{"compound": "polar orthorhombic (Pca21) Hf0.5Zr0.5O2 with Ca on 6.25% of the cation sites and compensating vacancies on 3.12% of the O sites", "system": "clamped to the polar phase's (001) plane at -2% biaxial strain, in its own lowest orientation, one quasi-random Hf15Zr15Ca2O62 cell", "method": "r2SCAN+rVV10", "mean Bader charge on Ca atoms [e]": 1.58, "mean Bader charge on Hf atoms [e]": 2.72, "mean Bader charge on Zr atoms [e]": 2.68, "mean Bader charge on O atoms [e]": -1.36}
{"compound": "Ca-substituted Pbca HfO2 (antipolar orthorhombic), Ca/(all cations) = 6.25%, compensating O vacancy site fraction = 3.12%", "system": "clamped to the polar phase's (001) plane at -2% biaxial strain, in its own lowest orientation, one quasi-random Hf30Ca2O62 cell", "method": "r2SCAN+rVV10", "mean Bader charge on Ca atoms [e]": 1.59, "mean Bader charge on Hf atoms [e]": 2.72, "mean Bader charge on O atoms [e]": -1.37}